Simulation summary

formula  space group  case  theory  result
LiIrF6  R-3  (10-10) surface, 4.5 Å film  LDA  work function 7.79 eV
Pb<sub>3</sub>Zr<sub>2</sub>TiO<sub>9</sub>  Cm  bismuth substituting for lead (Bi<sub>Pb</sub>) (7-fold site), 1 out of 9  RS-DDH  calculated widest gap near the Fermi level 2.934 eV; net spin moment of the cell 1 μB; largest spin moment on one atom 0.699 μB
Sr<sub>2</sub>CaP<sub>4</sub>  Fdd2  (010) face, 8.6 Å thick film  GW (G0W0@PBEsol)  calculated smallest direct gap 2.121 eV
CaCuP<sub>2</sub>  -  (100) slab, ~10 Å thick, indexed on the ordered crystal's axes, outermost Ca replaced by La  TASK  work function 3.87 eV